First-principles data

PBEsol gives Fe1 Ru2 Sc3 Si3 [Amm2] an E_f of -0.86 eV per atom. PBEsol gives S5 Te1 Zn6 [C2] a compression modulus of 72 GPa. r2SCAN+rVV10 gives a sheet of CoCrS2Br2 [P21/m] (2 layers) a net spin moment of 0.50 μ_B/atom. HSE06 predicts that neutral V_Hg in Hg1 Mg1 S2 [I-42d] (40-atom cell, μ_i = μ_i(pure element)) (remark: doubtful: it includes the strain energy of another functional's geometry) has a formation energy of 4.26 eV.